According to DFT-HSE06, the Mg(B)-v(N) associate in boron nitride (space group No. 216) (charge +1, spin 1/2, about C3v symmetry, nucleus: B with 4 N at 1.55 to 1.57 Å, 2.56 Å from the atom with the most spin, mean of 3 alike) (remark: in a test radical the isotropic part was over 25% off the all-electron value) has an isotropic hyperfine parameter a for ¹¹B of 2.36 MHz and an axial part b of the boron-11 hyperfine tensor (where A∥ = a + 2b) of 0.73 MHz.